With LAK + Boltzmann transport with a constant mean free path, we obtain for Lu₄Rh₇Ge₆ (Im-3m) (r2SCAN structure) (remark: not checked against measurements) a three-axis average of the transverse orbital MR at a field-mean free path product of 100 T nm of 2.6 %, a three-axis average of the transverse orbital MR at a field-mean free path product of 1000 T nm of 60 %, a longitudinal orbital MR ratio [ρ(B) − ρ(0)]/ρ(0) at Bℓ = 100 T nm, three-axis mean of 1.3 % and a longitudinal orbital MR ratio [ρ(B) − ρ(0)]/ρ(0) at Bℓ = 1000 T nm, three-axis mean of 19 %.
Calculations on arsenic-doped 3C-SiC (F-43m) with [As_C] = 7.6×10²⁰ cm⁻³ (1.56% of that sublattice) (periodic array of neutral dopants, at the undoped r2SCAN lattice, no spin-orbit coupling) with TASK on r2SCAN geometries (remark: not checked against measurements) yield a ΔEV on doping (host-core aligned) of 0.027 eV, a band-unfolding weight of the VBM state of 94 %, a percentage contribution of arsenic to the valence band maximum (VBM) of 4.4 %, a ΔEC on doping (host-core aligned) of -0.080 eV, a CBM spectral weight of 99 % and a projection of the CBM state onto As of 1.4 %.
Calculations on interstitial N in 4H-SiC (P63mc) (4H polytype, charge 0, spin 1/2, about Cs symmetry, nucleus: Si with 4 C at 1.79 to 1.88 Å, 1.79 Å from the atom with the most spin, mean of 2 alike) with DD-PBE0 on HSE06 geometries (remark: the isotropic part lacks core polarization) yield a ²⁹Si Fermi contact term of 32.2 MHz and a ²⁹Si anisotropic hyperfine parameter b (with A∥ = a + 2b) of 0.82 MHz.
With HSE, we obtain for a Si–vacancy defect pair (Si_{N}–V_{N}) in β-silicon nitride (on the N site with 3 Si neighbours at a mean 1.74 Å and the N site with 3 Si neighbours at a mean 1.74 Å, net spin 0 μB at charge 0 and 1 μB at charge -1, in a metastable form at charge 0) (remark: one charge is never the lowest (negative U); such values missed their lab check) a relaxation energy in charge state 0, from the equilibrium geometry of charge state -1 of 0.72 eV, a dimensionless Huang–Rhys coupling constant S for the defect relaxing in charge state 0 from its charge -1 geometry of 17, a ħΩ (charge 0, 0/-1 configuration coordinate) of 33 meV, a relaxation energy in charge state -1, from the equilibrium geometry of charge state 0 of 0.75 eV, a dimensionless Huang–Rhys coupling constant S for the defect relaxing in charge state -1 from its charge 0 geometry of 19 and a ħΩ (charge -1, 0/-1 configuration coordinate) of 31 meV.
With r2SCAN on r2SCAN+rVV10 geometries, we obtain for a C atom (bonded to H and 2 O, and to O of the surface) of intact adsorbed HCOOH on clean MgO(100) (coverage 0.71 per nm²) (remark: at best metastable, as a reacted form is lower) an atoms-in-molecules (AIM) charge on C in the ground state of 1.55 e, a final-state Bader charge of C, including the core-hole charge of 0.43 e and a Bader electrons gained by the adsorbate upon core-hole creation (overestimates the charge transfer) of 0.56.
With r2SCAN+rVV10//rev-vdW-DF2, we obtain for Ni(CH2CHCH2)Cp adsorbed on Ni-terminated δ-Ni2Si(100) (axes b < a < c) (remark: the same calculation in rev-vdW-DF2 missed its lab check on binding energies) a harmonic Gibbs free energy of adsorption at 10 Pa and 200 °C of -2.14 eV, a harmonic Gibbs free energy of adsorption at 10 Pa and 300 °C of -1.84 eV and a harmonic Gibbs free energy of adsorption at 10 Pa and 400 °C of -1.54 eV.
With r2SCAN+rVV10 on rev-vdW-DF2 geometries, we obtain for an ordered monolayer of the phosphonic acid C6H7O3P (R-PO(OH)2 → RPO3* + H2, R = phenyl) on pristine (100) facet of Cu (3.94 molecules per nm², 2 per cell) (remark: not checked against measurements) an average reaction energy per adsorbate (uncoated surface and gas as reference, negative = favourable) of -2.03 eV and a bare-substrate work function of 4.66 eV.
With r²SCAN, we obtain for H interstitial in 1:2:1 (In:Ga:Zn) amorphous In-Ga-Zn oxide (mean over sites) (remark: a learned potential made the glass; probably too shallow; leaves out levels buried in the valence band, so may be too shallow) an occupied H single-particle level referenced to the conduction band edge, charge -1 of -1.35 eV.
Calculations on an In atom (bonded to 5 O; to 6 O without the defect; 2.86 Å from the defect) at interstitial H (charge -1; as a hydroxyl; nearest metals In at 2.5 Å, In at 2.6 Å, Zn at 2.6 Å, Zn at 2.7 Å and In at 2.9 Å) in amorphous oxide with a metal composition of In:Ga:Zn = 5:1:6 with HSE06 on r2SCAN geometries (remark: such values missed their lab check, which had only other elements; a learned potential made the glass; it may ionize in a larger cell; metals trap two of the electrons, and in HSE06 such forms are almost never as stable as charge +1; includes a lasting rearrangement of the glass) yield a ¹¹⁵In NMR quadrupolar coupling parameter C_Q of 248 MHz.
Calculations on a C–O defect pair (C_{N}–O_{N}) in sinoite (disilicon dinitride oxide) (charge +1, C1 symmetry) with r²SCAN yield a ⟨d(C–Si)⟩ over 3 Si neighbors of the defect C of 1.804 Å, a ⟨d(O–Si)⟩ over 3 Si neighbors of the defect O of 1.782 Å and a net spin magnetic moment of 1 μ_B.
With r2SCAN+rVV10, we obtain for single Cr atom on freestanding 1H-WS₂ monolayer with two adjacent S column vacancies (four S atoms missing) (at the transition state for passing through) (remark: a lower path may be missing) a distance of the atom from the monolayer mid-plane of 0.57 Å, a QB(Cr) of 0.41 e, a Hirshfeld magnetic moment of Cr of 0.17 μ_B, a total spin magnetic moment of 0 μ_B, a shortest chromium–tungsten distance of 2.19 Å and a shortest chromium–sulfur distance of 2.45 Å.
With ωB97M-V//ωB97X-D3(BJ), we obtain for the gas-phase ion-pair process e⁻ + PtO(OH)₂ → PtO(OH)⁺ + OH⁻ + e⁻ (remark: not checked against measurements; unsure, as CCSD(T) disagrees) a 0 K thermochemical threshold energy of 10.43 eV.
With optB88-vdW//rev-vdW-DF2, we obtain for the fragmentation Ta(HI)NI₃(a) → TaNI₃(a) + HI(a) on (10-11)-oriented ε-TaN with nitrogen termination (remark: this method puts whole depositions too far uphill) a surface reaction energy ΔE, each adsorbate in its own cell of -1.74 eV.
With PBEsol (partly with r2SCAN force constants) + T-matrix, we obtain for a Ge dopant on a P site in zincblende aluminum phosphide (F-43m) (charge -1) (remark: not checked against measurements; the defect's scattering is probably a little low; a weak resonance can come from the cell's size) a phonon frequency at the scattering resonance of 2.6 THz.
Calculations on the reaction [C4H12NSi]* + Ru(tmm)(CO)3 → [C4H12NSi]Ru(tmm)(CO)2* + CO (Ru(tmm)(CO)3 = tricarbonyl(trimethylenemethane)ruthenium) at a full inhibitor layer of bis(dimethylamino)dimethylsilane (bound by SiMe2(NMe2)2 + H* → SiC4H12N* + C2H7N; 1.4 per nm²) on native copper oxide modeled as Cu₂O(100) with 5.6 bridging OH nm⁻² (1.43 nm² cell) with r2SCAN+rVV10 (remark: not checked against measurements; an unconfirmed saddle) yield an ETS − E(separated reactants) of 1.51 eV and a barrier height measured from the adsorbed state of 2.22 eV.
Calculations on iridium deposition via IrH(CO)₄(g) + 2 O₂(g) → Ir(s) + 4 CO₂(g) + 1/2 H₂(g) with rev-vdW-DF2 (remark: this method missed its lab check, putting depositions too far uphill) yield a reaction energy (electronic) of -10.18 eV, a free energy of reaction, ΔGr, at 200 °C and a partial pressure of 1 bar for each gas of -10.60 eV, a free energy of reaction, ΔGr, at 300 °C and a partial pressure of 1 bar for each gas of -10.70 eV and a free energy of reaction, ΔGr, at 400 °C and a partial pressure of 1 bar for each gas of -10.81 eV.
With HSE06 on r2SCAN geometries, we obtain for an In atom (bonded to 5 O and 1 H; to 6 O without the defect; 1.93 Å from the defect) at an O vacancy holding two H (charge 0; as two H on metals; the missing O was bonded to 2 In and 2 Zn; nearest metals Zn at 1.9 Å, In at 2.2 Å, Zn at 2.5 Å, In at 2.5 Å and Zn at 3.0 Å) in amorphous oxide with a metal composition of In:Ga:Zn = 3:1:1 (remark: such values missed their lab check, which had only other elements; a learned potential made the glass) a ¹¹⁵In NMR quadrupolar coupling parameter C_Q of -145 MHz.
With one-shot HSE06 on r2SCAN+rVV10 orbitals and geometries, we obtain for the 6-cation-layer unsupported (001) slab of anatase TiO₂ (space group I41/amd) (2×2 cell, with 1 × (3 O replaced by 2 N) on each face per 57 Å² cell) (remark: not checked against measurements; these methods wrongly put other TiO2 phases below rutile) an energy relative to the bulk rutile (P42/mnm) phase and free NH3 and H2O at 0 K of 583.5 meV per cation and a bulk energy of the corresponding polymorph with respect to rutile (P42/mnm) of -90.5 meV per cation.
With RPBE + harmonic transition-state theory on rescaled r2SCAN geometries and vibrations, we obtain for B migration by the interstitial mechanism in RhAl (Pm-3m) (under 1 bar each of B2H6 and H2, as if the solution stayed dilute and no compound formed) (remark: not checked against measurements) a base-10 logarithm of the permeability in atoms per meter per second at 100 °C of -28.1, a base-10 logarithm of the permeability in atoms per meter per second at 400 °C of -3.2 and a base-10 logarithm of the permeability in atoms per meter per second at 800 °C of 8.4.
Calculations on a Ni dopant on a Hf site in baddeleyite-type hafnia (charge 0, spin 1, about C1 symmetry) with DD-PBE0 on HSE06 geometries (remark: the ground state is unsure) yield a total spin population on the Hf atoms of -0.01 electrons, a total spin population on the Ni atoms of 0.99 electrons and a total spin population on the O atoms of 1.02 electrons.
With ωB97M-V/SMD//B3LYP-D4, we obtain for the aqueous cleavage of the In-O bond of [In(OH)3-OSi(OH)3]⁻ (a cluster model of a silicate of In) by H2O2 (keeping its O-O bond) (3 further explicit waters, etchant at 1 mol/L, a path on which the metal first binds the new group) (remark: this method missed its lab check; includes the metal's uptake of water; the metal may hold too few waters; forms with a further bridge, which can be much lower, were left out) a reactant-complex free energy at 25 °C, referenced to the free reactants of -5.4 kJ mol⁻¹, a first transition-state free energy referenced to the reactants at infinite separation (indium–oxygen bond formation, 25 °C) of 4.0 kJ mol⁻¹, a ΔG of the first intermediate (bond unbroken, new non-aqua ligand on the metal) vs. separated reactants at 25 °C of 1.1 kJ mol⁻¹, a relative Gibbs energy of TS2 (2 H transfers, 25 °C, separated reactants = 0) of 33.2 kJ mol⁻¹, a relative Gibbs energy ΔG of INT2 (bond uncleaved, incoming non-water group bound to the metal, 25 °C, separated reactants as zero) of 22.3 kJ mol⁻¹ and a Gibbs energy ΔG of the In–O bond-breaking transition state TS3 at 25 °C referenced to infinitely separated reactants of 28.3 kJ mol⁻¹.
With r2SCAN+rVV10 on rescaled r2SCAN geometries, we obtain for H at an interstitial site in rhodium silicide (Pnma) (most stable site, H taken from H2 gas) (remark: not checked against measurements) a heat of solution without zero-point correction of 0.65 eV and a ZPE-corrected solution energy (ZPE from r2SCAN) of 0.68 eV.
With PBEsol on rescaled r2SCAN geometries, we obtain for one F atom captured by the Ta monovacancy in tantalum carbide (Fm-3m) (F next to 5 Ta and 7 C, host C displaced off the lattice sites, including the vacancy's formation, F taken from HF with release of H2, removed Ta referred to the pure element) (remark: not checked against measurements) a heat of solution without zero-point correction of 6.29 eV and a ZPE-corrected solution energy (ZPE from r2SCAN) of 6.22 eV.
Calculations on a C atom (in a molecule with no bond to the surface; bonded to 3 F and C; one of 2 alike) of intact adsorbed hexafluoroacetylacetone (enol) on hydroxylated (0001) surface of α-Al₂O₃ with a bridging OH density of 15.3 nm⁻² (coverage 0.73 per nm²) with HSE06 ΔSCF on r2SCAN+rVV10 geometries (remark: not checked against measurements; at best metastable, as a reacted form is lower; less sure, as electrons probably drifted into a level that the hole pulls down) yield a C 1s photoelectron binding-energy shift ΔEb measured from the C of a free hexafluoroacetylacetone (Hhfac) molecule that is bonded to 3 F and C at heavy-atom distances of 1.32, 1.34, 1.35 and 1.54 Å of -1.00 eV.
With LDA on r2SCAN+rVV10 geometries, we obtain for a metal-ferroelectric-metal stack of (001)-oriented P4mm BaTiO₃ and Au(001) electrodes at zero bias (17 cation planes thick, ending in BaO, fcc Au strained to fit the film, abrupt single-domain model) (remark: the same calculation in r2SCAN+rVV10 missed its lab check; includes any change in the interface's bonding) an electron barrier change ΔΦn upon polarization switching (away from the electrode minus toward it) of 0.46 eV.
Calculations on the Langmuir–Hinshelwood step H₂* + F* → HF* + H* on Si/Ti-terminated Ti₅Si₃(0001) with optB88-vdW//rev-vdW-DF2 (remark: the same calculation in rev-vdW-DF2 missed its lab check; the program warned about an electronic state; a much lower path may exist) yield a transition-state energy relative to the separately adsorbed reactants of 2.83 eV.
Calculations on one F atom captured by the Ti monovacancy in titanium disilicide (Fddd) (F next to 1 Si and 1 Ti) with PBEsol on rescaled r2SCAN geometries (remark: not checked against measurements) yield an interstitial F–vacancy binding energy without zero-point correction (positive = attractive) of 1.91 eV and a F–vacancy binding energy (relative to interstitial F, positive for attraction, with r2SCAN ZPE correction) of 1.90 eV.
Calculations on the reaction Ir(Me-amd)* + H* → Ir* + HMe-amd* on Al/Ir-terminated IrAl(110) (HMe-amd: N,N'-dimethylacetamidine, Me-amd: N,N'-dimethylacetamidinate) with rev-vdW-DF2 yield an Ir-N bond length in the transition state (breaking bond) of 2.20 Å, a N···H distance in the TS geometry (bond making) of 1.50 Å, a ν_imag of the transition state (magnitude, slab frozen) of 686 cm-1, a net charge on the adsorbate at the saddle point (Bader partitioning) of -1.29 e and a ZPVE correction to the forward barrier height of -0.02 eV.
Calculations on the gas-phase reaction Ge(NEtMe)2 → Ge(NHMe)(NEtMe) + C2H4 with r2SCAN-D4//PBE0-D3(BJ) (remark: not checked against measurements) yield an enthalpy of activation at 298 K (one step) of 267.0 kJ mol⁻¹.
Calculations on an In atom (neighbours O at 2.12, 2.14, 2.23 and 2.36 Å; H at 2.03 Å; nearest metal Ga at 2.90 Å; 1.84 Å from the defect) at an O vacancy holding one H (charge 0; as H on metal; the missing O was bonded to 1 In and 2 Ga; nearest metals In at 1.8 Å, Ga at 1.9 Å, Ga at 2.4 Å, Zn at 2.8 Å and In at 3.0 Å) in amorphous In-Ga-Zn oxide (In:Ga:Zn = 2:3:1) with LAK on r2SCAN geometries (remark: a learned potential made the glass; this form is never the stable one in HSE06) yield a local s spin magnetization inside the PAW sphere of 0.032 electrons, a np↑ − np↓ within the atomic PAW sphere of 0.028 electrons and a l = 2 spin population in the atom's PAW augmentation sphere of 0.009 electrons.
With r²SCAN, we obtain for an In atom (neighbours O at 2.10, 2.12, 2.15, 2.19, 2.22 and 2.41 Å; nearest metal Ga at 2.95 Å) in amorphous indium-gallium oxide (3:1 In:Ga) (defect-free, quenched sample 4) (remark: not checked against measurements; a learned potential made the glass) an initial-state In 1s core-level binding energy shift relative to the In average in the defect-free film of -0.18 eV.
Calculations on one added water molecule (whole or as two hydroxyls) in amorphous In-Zn oxide (In:Zn = 1:1) (at a site beside a void where it rests at charge 0 as two hydroxyls, with O bonded to Zn at 1.95 Å, Zn at 2.12 Å, In at 2.15 Å, and O bonded to Zn at 2.01 Å, Zn at 2.14 Å, Zn at 2.23 Å, Fermi level at the conduction band minimum, against water vapour) with r²SCAN (remark: a learned potential made the glass; not checked against measurements, and a related check on crystals missed; without dispersion; one site in one model; includes a lasting rearrangement of the glass) yield a formation energy in charge state 0 of -1.03 eV.